DFT results

| compound | symmetry | system | theory | remark | ionization potential [eV] |
|---|---|---|---|---|---|
| InRhO3 | Pnma | (001) surface, 5.3 Å film | DFT-HSE06 | - | 6.3 |
| Ca2MgO3(11-20) | P-3m1 | 6.5-Å-thick slab | DFT (LDA) | - | 3.9 |
| BaMnP2S8(11-20) | P-3 | 8.7-Å-thick slab | HSEsol | - | 6.0 |
| ordered In0.5Ga0.5Te | P-3m1 | ultrathin sheet, 3L | optB88-vdW | doubtful | 5.1 |
| ordered Cs0.2Rb0.8F(010) | C2/m | 4.0-Å-thick slab | DFT-PBEsol | - | 5.6 |
| Ga6P5Sb(010) | Cm | 5.9-Å-thick slab | r2SCAN+rVV10 | - | 5.0 |
| MgZn2O3(11-20) | P-3m1 | 9.0-Å-thick slab | r2SCAN+D3(BJ) | - | 5.1 |
| Cs4RhO4(010) | C2/m | 13.2-Å-thick slab | DFT-HSE06 | - | 4.3 |